Simulation summary

Within DFT-PBEsol, the (110) surface of chalcopyrite ZnSnP2 (I-42d) (4.0 Å film) is found to have a ⟨dNN⟩ of 2.354 Å, a slab thickness d between the centres of the outermost atoms of 2.570 Å and a minimum distance between any two atoms of 2.300 Å. A (110) slab of LiPd2Sn (No. 225) (film thickness 9.0 Å) was studied in DFT-PBE, where its ⟨dNN⟩ equals 2.671 Å, its slab thickness d between the centres of the outermost atoms equals 7.008 Å and its minimum distance between any two atoms equals 2.584 Å. The (100) surface of CuMnAs (P4/nmm) (3.5 Å film) was studied in DFT-PBEsol (remark: not the ground state), where its ⟨dNN⟩ equals 2.431 Å, its slab thickness d between the centres of the outermost atoms equals 2.216 Å and its minimum distance between any two atoms equals 2.423 Å. Within DFT-PBE, a (001) slab of rock-salt SnP (No. 225) (film thickness 11.2 Å) is found to have a ⟨dNN⟩ of 2.712 Å, a slab thickness d between the centres of the outermost atoms of 8.674 Å and a minimum distance between any two atoms of 2.670 Å. A (100) slab of W4Re (No. 12) (film thickness 6.5 Å) was studied in DFT-PBE, where its ⟨dNN⟩ equals 2.617 Å, its slab thickness d between the centres of the outermost atoms equals 4.878 Å and its minimum distance between any two atoms equals 2.567 Å. Within DFT-PBEsol, a (100) slab of α-Co2Si (film thickness 7.2 Å) is found to have a ⟨dNN⟩ of 2.274 Å, a slab thickness d between the centres of the outermost atoms of 6.347 Å and a minimum distance between any two atoms of 2.213 Å. A (10-10) slab of TaGeC2 (No. 186) (film thickness 11.3 Å) was studied in DFT (LDA), where its ⟨dNN⟩ equals 1.969 Å, its slab thickness d between the centres of the outermost atoms equals 9.967 Å and its minimum distance between any two atoms equals 1.892 Å. Within DFT-PBEsol, a (001) slab of theta-Al2O3 (film thickness 16.4 Å) is found to have a ⟨dNN⟩ of 1.781 Å, a slab thickness d between the centres of the outermost atoms of 15.42 Å and a minimum distance between any two atoms of 1.715 Å. Within DFT-PBE, the (110) surface of La2CuSi (P4/mmm) (5.1 Å film) is found to have a ⟨dNN⟩ of 2.923 Å, a slab thickness d between the centres of the outermost atoms of 2.697 Å and a minimum distance between any two atoms of 2.867 Å. Within DFT-PBEsol, a (0001) slab of hexagonal Na3Bi (No. 194) (film thickness 9.6 Å) is found to have a ⟨dNN⟩ of 3.143 Å, a slab thickness d between the centres of the outermost atoms of 7.732 Å and a minimum distance between any two atoms of 3.131 Å. Within DFT-PBE, a (11-20) slab of KBiO3 (No. 167) (film thickness 12.1 Å) is found to have a ⟨dNN⟩ of 2.211 Å, a slab thickness d between the centres of the outermost atoms of 11.69 Å and a minimum distance between any two atoms of 1.995 Å. A (100) slab of InGaAlAs3 (No. 44) (film thickness 8.2 Å) was studied in DFT-PBEsol, where its ⟨dNN⟩ equals 2.481 Å, its slab thickness d between the centres of the outermost atoms equals 6.786 Å and its minimum distance between any two atoms equals 2.436 Å.